Calculated properties

| Crystal | Space group | System | Theory | Result | measured |
|---|---|---|---|---|---|
| rhombohedral intermetallic Ba2Pt3 | R-3m, No. 166 | - | DFT (PBEsol) | elastic constant C33 76.75 GPa; elastic constant C44 25.41 GPa; Poisson's ratio (Hill average) 0.324; longitudinal speed of sound in a polycrystal 3.149 km/s; transverse speed of sound in a polycrystal 1.608 km/s; elastic Debye temperature 178.1 K | - |
| tetragonal intermetallic InPdAu6 | I4/mmm, No. 139 | - | DFT (PBEsol) | elastic constant C33 193.2 GPa; elastic constant C44 39.25 GPa; Poisson's ratio (Hill average) 0.404; longitudinal speed of sound in a polycrystal 3.497 km/s; transverse speed of sound in a polycrystal 1.402 km/s; elastic Debye temperature 183.7 K | - |
| trigonal Al2TaC3 (aluminum tantalum carbide) | P-3m1, No. 164 | - | r2SCAN meta-GGA | elastic constant C33 412.0 GPa; elastic constant C44 86.43 GPa; Poisson's ratio (Hill average) 0.282; longitudinal speed of sound in a polycrystal 7.306 km/s; transverse speed of sound in a polycrystal 4.025 km/s; elastic Debye temperature 614.5 K | - |
| tetragonal ordered ScOCl0.5Br0.5 | P4mm, No. 99 | - | SOGGA | elastic constant C33 12.97 GPa; elastic constant C44 6.39 GPa; Poisson's ratio (Hill average) 0.222 | - |
| 2H-carborundum | P63mc, No. 186 | input structure: wurtzite (B4) | DFT (PBEsol) | elastic constant C33 545.2 GPa; elastic constant C44 150.0 GPa; energy relative to the P63mc structure 3.36 meV/atom; Poisson's ratio (Hill average) 0.174; Vickers hardness (empirical estimate) 27.88 GPa; longitudinal speed of sound in a polycrystal 12.07 km/s | SiC (6H with 29% 4H, P63mc): Vickers hardness = 25.6 GPa (ceramic, 298 K, hot pressed at 2200 C with 0.5 wt% B4C and 2 wt% C, density 3.20 g/cm3); SiC (phase not stated): longitudinal speed of sound = 11400 m/s (ceramic, sintered plate, average of nine points, ultrasonic pulse-echo); SiC (α (mainly 6H), P63mc): Poisson's ratio = 0.16 (ceramic, hot-pressed, Al-based sintering aid, ultrasonic wave speeds) |
| TaWMo2C4 | P3m1 | - | DFT (PBEsol) | elastic constant C33 885.4 GPa; elastic constant C44 234.8 GPa; Poisson's ratio (Hill average) 0.242; longitudinal speed of sound in a polycrystal 7.449 km/s; transverse speed of sound in a polycrystal 4.345 km/s; elastic Debye temperature 656.1 K | - |
| CaTiAu2Ge | I-4m2 | - | DFT (PBEsol) | elastic constant C33 132.5 GPa; elastic constant C44 34.48 GPa; Drude plasma energy (mean over directions) 2.825 eV; Drude plasma energy (in the basal plane) 2.947 eV; Drude plasma energy (along c) 2.561 eV; resistivity times mean free path, ρλ (mean over directions) 23.44 10⁻¹⁶ Ω m² | - |
| rhombohedral Sr3Sc4O9 (strontium scandium oxide) | R3, No. 146 | - | DFT (PBEsol) | elastic constant C33 254.5 GPa; elastic constant C44 42.28 GPa; Poisson's ratio (Hill average) 0.300; longitudinal speed of sound in a polycrystal 6.872 km/s; transverse speed of sound in a polycrystal 3.675 km/s; elastic Debye temperature 513.5 K | - |
| tetragonal intermetallic PdMn8 | I4/mmm, No. 139 | - | DFT (PBEsol) | elastic constant C33 415.5 GPa; elastic constant C44 189.4 GPa; Poisson's ratio (Hill average) 0.288; longitudinal speed of sound in a polycrystal 7.131 km/s; transverse speed of sound in a polycrystal 3.890 km/s; elastic Debye temperature 583.3 K | - |
| rhombohedral intermetallic Ta4Mo3 | R-3m, No. 166 | - | DFT (PBEsol) | elastic constant C33 345.6 GPa; elastic constant C44 106.4 GPa; Poisson's ratio (Hill average) 0.342; longitudinal speed of sound in a polycrystal 4.925 km/s; transverse speed of sound in a polycrystal 2.415 km/s; elastic Debye temperature 317.2 K | - |
| tetragonal PbGaAlO4 (lead gallium aluminum oxide) | P4/nbm, No. 125 | - | B3LYP | elastic constant C33 272.5 GPa; elastic constant C44 15.29 GPa; Poisson's ratio (Hill average) 0.325; longitudinal speed of sound in a polycrystal 4.258 km/s; transverse speed of sound in a polycrystal 2.168 km/s; elastic Debye temperature 291.1 K | - |
| Cs3Li3Sb2 | R-3m | - | DFT-LDA | elastic constant C33 22.34 GPa; elastic constant C44 7.58 GPa; Poisson's ratio (Hill average) 0.345; longitudinal speed of sound in a polycrystal 2.412 km/s; transverse speed of sound in a polycrystal 1.174 km/s; elastic Debye temperature 119.0 K | - |